First-principles data

[HSE06-D3(BJ)//r2SCAN+rVV10 with a ωB97M-V cluster correction] (0001) face of alpha-quartz SiO₂ bearing 9.7 geminal silanols per square nanometer, etch step (*O)SiF3 + HF(g) + MeOH(g) → *OH + CH3OH(g) + SiF4(g) (HF breaking the last Si-O back bond, with MeOH as the proton's relay; once the site has reacted with 1 HF), 1.44 nm² cell (remark: not checked against measurements): co-adsorption energy of both molecules before reaction (negative if bound) = -1.27 eV, reaction energy (from the separated reactants to the separated products) = -0.19 eV, reaction energy (from the separated reactants to the adsorbed products, before desorption) = -0.77 eV, desorption energy of both gaseous products = 0.58 eV
[rev-vdW-DF2//r2SCAN+rVV10] β-Si₃N₄(0001) with a NH₂ coverage of 6.0 nm⁻² and a NH coverage of 6.0 nm⁻², etch step (*N)2(*NH)Si(NH2) + HF(g) + H2O(g) → (*N)2(*NH)SiF + H2O(g) + NH3(g) (HF replacing NH2, with H2O as the proton's relay), 1.50 nm² cell (remark: not checked against measurements): co-adsorption energy of both molecules before reaction (negative if bound) = -1.36 eV, reaction energy (from the separated reactants to the separated products) = -0.95 eV, reaction energy (from the separated reactants to the adsorbed products, before desorption) = -1.75 eV, desorption energy of both gaseous products = 0.81 eV
[HSE06-D3(BJ)//r2SCAN+rVV10] Ge(111) surface with each topmost Ge atom bonded to one H atom, etch step (*Ge)GeF3 + HF(g) + H2O(g) → *GeH + GeF4(g) + H2O(g) (HF breaking the last Ge-Ge back bond, with H2O as the proton's relay; once the site has reacted with 2 HF), 1.25 nm² cell (remark: not checked against measurements): co-adsorption energy of both molecules before reaction (negative if bound) = -0.86 eV, reaction energy (from the separated reactants to the separated products, at the best site found) = 0.24 eV
[RPBE//r2SCAN+rVV10] Si(111), with one H on each top Si atom, etch step (*Si)3Si(OH) + H2O(g) + NH3(g) → (*Si)2Si(OH)2 + *SiH + NH3(g) (H2O breaking the Si-Si back bond, with NH3 as the proton's relay), 1.15 nm² cell (remark: not checked against measurements): co-adsorption energy of both molecules before reaction (negative if bound) = -0.48 eV, reaction energy (from the separated reactants to the separated products) = 0.46 eV, reaction energy (from the separated reactants to the adsorbed products, before desorption) = 0.46 eV, desorption energy of the gaseous product = 0.00 eV
[rev-vdW-DF2//r2SCAN+rVV10] GaAs(100)-(2×2), ending in As dimers with one H each, etch step *Ga + *AsH + HF(g) + HF(g) → *Ga-F + *AsH-H + HF(g) (HF splitting its H-F bond over Ga and AsH, with a second HF as the proton's relay), 1.28 nm² cell (remark: not checked against measurements): co-adsorption energy of both molecules before reaction (negative if bound) = -0.75 eV, reaction energy (from the separated reactants to the separated products) = -0.27 eV, reaction energy (from the separated reactants to the adsorbed products, before desorption) = -0.71 eV, desorption energy of the gaseous product = 0.44 eV